| Compound | Symmetry | Case | Functional | Remark | Result |
|---|---|---|---|---|---|
| Sn3TeSe3 | P21/m | - | MACE-MPA-0 (machine-learned potential) | - | bulk modulus 28 GPa |
| WCr2BiO8 | Cmmm | neutral W-on-Cr antisite, 24-atom cell | PBEsol+DMFT | - | largest lasting moment of a d shell in the paramagnet 2.917 μB; largest instantaneous moment of a d shell 3.079 μB |
| BeZnTeS | Cm | - | PET-OMat-S (machine-learned potential) | - | bulk modulus 59 GPa |
| V3Ru5 | Pbam | (100) face, 10.4 Å thin film | HSE06 | - | density of states within about 0.2 eV of the Fermi level 0.391 states/eV per atom |
| GeO2 | Pnma | (100) face, 9.7 Å thin film | LDA | - | ionization energy 7.24 eV |
| AgSn4Sb5 | I4/mmm | (110) face, 12.0 Å thin film | HSE06 | - | work function 4.59 eV |
| Ge13SiC2 | P1 | Pb substituting for Ge (site 2 of 13), 1 in 26 | r2SCAN+rVV10 | - | substitution energy 0.33 eV |
| Ti7Al | Fm-3m | neutral Ti vacancy (next to 2 Al and 10 Ti), 32-atom cell | HSE06 | - | density of states within about 0.4 eV of the Fermi level 0.959 states/eV per atom |
| Ba3CaTe4 | P2/c | Se substituting for Te (next to 4 Ba and 2 Ca), 12.5% Se | HSE12s+SOC | - | computed widest gap near the Fermi level 1.998 eV; computed gap between filled and empty levels 1.998 eV |
| TaMoS3Te | Imm2 | - | r2SCAN+rVV10 | - | lattice constant a 3.219 Å; lattice constant b 27.02 Å; lattice constant c 5.733 Å |
| ordered InP0.75As0.25 | Pmm2 | Se atom occupying an As lattice site, sublattice concentration 1/4 | vdW-DF-cx | doubtful: it includes the strain energy of another functional's geometry | substitution energy 0.14 eV |
| Ge5Si7C4 | P1 | neutral Si vacancy (site 1 of 7), 32-atom cell, from the pure elements | MACE-MPA-0 (machine-learned potential) | doubtful: a label or description may not fit the structure that was computed | defect formation energy -0.16 eV |
| SrMg2Ag4 | - | (100)-oriented film, film thickness ~11 Å, plane indexed on the ordered lattice, Au replacing the outermost Ag atoms | LDA | doubtful | density of states within about 0.2 eV of the Fermi level 0.440 states/eV per atom |
| ScHfAu4 | C2/m | (010) surface, 8.8 Å film | HSE06 | - | work function 4.12 eV |
| stannite-type Cu2HgGeS4 | - | Pd atom occupying a Cu lattice site, sublattice concentration 1/8 | AM05 | - | computed gap between filled and empty levels 0.000 eV |
| In4Al3As6Sb | Cm | Zn atom occupying an In lattice site (site 1 of 4), sublattice concentration 1/12 | HSE06 | doubtful: it includes the strain energy of another functional's geometry | substitution energy 0.77 eV |